First-principles data

Ba$_{3}$Tb$_{2}$O$_{5}$Cl$_{2}$ (I4/mmm, No. 139), Lu dopant on a Tb site, 1/4 substitution by DFT (r2SCAN) (remark: doubtful) -> computed occupied-unoccupied gap 1.110 eV
TaSe2 (R-3m), sheet, 1 layer by optB88-vdW -> density of states within about 0.2 eV of the Fermi energy 0.636 states/eV per atom
K$_{2}$NaInBr$_{4}$ (P2/m, No. 10), Pb dopant on an In site, 1/4 substitution by hybrid DFT (HSE06) -> length of lattice vector a 7.855 Å, lattice parameter b 4.603 Å, lattice parameter c 8.283 Å, average of the 6 shortest interatomic distances from the doping site 3.298 Å, ΔV$_{atom}$/V$_{atom}$ 0.146 %
Hf3PtS8 (P2/m), sheet, 1 layer by HSE12 -> VBM depth below vacuum 6.99 eV
LaO$_{3}$ (001) (Cmcm, No. 63), 8.3 Å thick film by PET-MAD-S 1.6 (machine-learned potential) -> surface energy per unit area 0.71 J/m²
NaBa$_{3}$SbO$_{6}$ (R$\bar{3}$c, No. 167), neutral Sb vacancy, 44-atom supercell, referenced to the pure elements by DFT (r2SCAN) -> formation energy 11.93 eV
LaCu2Zn4 (I4/mmm), Ca substituting for La, 1 in 4 by PET-MAD-S 1.6 (machine-learned potential) -> energy of substitution 0.28 eV
Hf$_{6}$CO$_{2}$ (P$\bar{3}$1m, No. 162) by vdW-DF3-opt1 -> density of states within about 0.4 eV of the Fermi energy 0.732 states/eV per atom
Ga$_{3}$NAsSb (Imm2, No. 44) by DFT (LDA) -> computed E$_{gap}$ 0.00 eV
SrMg$_{2}$Ag$_{4}$ (100) (I4/mmm, No. 139), 14.3 Å thick film by DFT (PBEsol) -> computed E$_{gap}$ 0.00 eV
Ti5Nb (Amm2), (110) surface, 7.8 Å film by DFT (PBEsol) -> computed E$_{gap}$ 0.00 eV
InBP$_{2}$ (11$\bar{2}$0) (R3m, No. 160), 9.1 Å thick film by DFT (PBEsol) -> VBM depth below vacuum 4.88 eV